Simulation summary

When the (130) face of NiMnO2(OH) (Cmc2_1, no. 36) is calculated with r²SCAN, the ionization potential is 5.68 eV.
We ran r²SCAN on the (001) face of CuCrSnS4 (copper chromium tin sulfide) (P4_122, no. 91) and found that its ionization potential is 5.52 eV.
When an orthorhombic perovskite ScCrO3(121) slab is calculated with r²SCAN, the ionization potential is 5.28 eV.
When a HgGa4Sb4Te(11-20) slab (R3m, no. 160) is calculated with r²SCAN+rVV10, the ionization potential is 4.84 eV.
We ran r²SCAN on a KZn2(BO3)F2(0001) slab (R32, no. 155) and found that its ionization potential is 5.95 eV.
When the (001) face of TiSn3O8 (titanium tin oxide) (Immm, no. 71) is calculated with r²SCAN, the ionization potential is 7.81 eV.
We ran r²SCAN on a Sr2EuSbO6(11-3) slab (P2_1/c, no. 14) and found that its ionization potential is 5.23 eV.
We ran r²SCAN on the (110) face of thortveitite (Sc2Si2O7) and found that its ionization potential is 7.48 eV.
We ran r²SCAN on a Zn2GeO4(210) slab (Pnma, no. 62) and found that its ionization potential is 7.35 eV.
We ran r²SCAN+rVV10 on the (010) surface of BaAg2SiTe4 (I222) and found that its ionization potential is 4.91 eV.
We ran r²SCAN+rVV10 on a CeTe2I2(001) slab (C2/m, no. 12) and found that its ionization potential is 5.57 eV.
When the (100) surface of Sc2SiTe4 (C2/m) is calculated with r²SCAN+rVV10, the ionization potential is 4.95 eV.
When the (210) surface of Cd2GeO4 (Pnma) is calculated with r²SCAN, the ionization potential is 7.19 eV.
We ran r²SCAN on the (20-1) surface of monoclinic Dy2O3 (C2/m) (remark: 4f levels left out) and found that its ionization potential is 6.45 eV.
We ran r²SCAN+rVV10 on the (11-1) surface of NbI3Cl (C2/m) and found that its ionization potential is 6.50 eV.
When the (210) face of Cd4BeSe5 (cadmium beryllium selenide) (I-4, no. 82) is calculated with r²SCAN+rVV10, the ionization potential is 6.00 eV.